Computed values

When ZrFeAs in P-62m, hexagonal (compare: mixture) is calculated with PBEsol against the same mixture, the E(compound) − E(competing-phase mixture) in PBEsol is -1 meV/atom. We ran r²SCAN+rVV10 on Tl2CaF4 in I4/mmm, tetragonal and found that its theoretical density is 6.86 g/cm3 and its cohesive energy per atom is 4.39 eV atom⁻¹. We ran r2SCAN meta-GGA on Sc2Ni2Cl in P6_3/mmc, hexagonal and found that its theoretical density is 4.40 g/cm3, its decomposition energy ΔEd (compound minus competing phases) is 209 meV/atom, its cohesive energy per atom is 4.54 eV atom⁻¹ and its density of states at the Fermi level is 1.05 per eV per atom. We ran VASP (PBEsol with hybrid band edges) on WSe2:Nb ([Nb] = 10^20.7 cm⁻³, growth temperature 600 °C, anion share 0.7) and found that its log10 of the free hole concentration p in cm⁻³ is 20.70, its acceptor transition level relative to the VBM is 0.139 eV and its dopant supersaturation is 0.170 eV. We ran r2SCAN meta-GGA on the (01-12) surface of delafossite AgCoO2 in R-3m (no spin) and found that its E_surf is 1.2 J/m2. We ran DFT (PBE) on the (001) Sr5Ge3 surface in I4/mcm, tetragonal and found that its workfunction is 3.5 eV. When Bi(IO3)2Cl in P-1, triclinic is calculated with vdW-DF3-opt2, the mean atomic volume is 21 Å³ per atom. We ran r²SCAN+rVV10 on ThNH in F-43m, cubic and found that its formation enthalpy is -1.5 eV atom⁻¹. When GaTeI in Pmn2_1, orthorhombic is calculated with rev-vdW-DF2, the net magnetization is 0.0 μ_B/atom. We ran our DFT code (r²SCAN) on GaSb:Be ([Be] = 10^20.56 cm⁻³, growth temperature 700 °C, anion share 0.9) and found that its acceptor transition level relative to the VBM is 0.00997 eV and its log10 of the solubility limit in cm⁻³ is 20.64. We ran our DFT code (r²SCAN) on a crystal of CuGaO2 grown at anion share 0.55, copper share 1 and a temperature of 650 °C, with magnesium doping of 10^19.7 per cm³ and found that its log10 of the free hole concentration p in cm⁻³ is 19.01, its decimal logarithm of the compensation charge density in cm⁻³ is 12.05 and its dopant supersaturation is -0.682 eV. We ran DD-RSH-CAM, with the vacuum from r²SCAN+rVV10 on the (11-20) surface of Mg3MoO6 in R3 and found that its ionization energy (IE) calculated with the DD-RSH-CAM hybrid functional is 9.41 eV and its EA (DD-RSH-CAM) is 4.31 eV. We ran LDA against the same mixture on PdAl12 in Cmmm, orthorhombic (compare: mixture) and found that its LDA energy relative to the mixture of competing phases is 37 meV/atom. We ran r2SCAN meta-GGA on NaCuO2 in C2/m, monoclinic (face: (0 0 1)) and found that its average surface energy of the equilibrium crystal shape is 0.59 J/m2, its dominant facet family's share of the equilibrium crystal shape (ECS) area is 50 %, its equilibrium morphology flatness is 2.45, its Wulff shape elongation is 1.21, its Wadell sphericity of the Wulff polyhedron is 0.76 and its 5 nm particle formation energy is -1.091 eV atom⁻¹. When NaSnF3 in Pnma, orthorhombic is calculated with r2SCAN meta-GGA, the theoretical density is 4.25 g/cm3, the decomposition energy ΔEd (compound minus competing phases) is 59 meV/atom and the cohesive energy per atom is 4.00 eV atom⁻¹. When CdZnGeO4 in I2_12_12_1, orthorhombic is calculated with r2SCAN meta-GGA, the mean atomic volume is 13 Å³ per atom.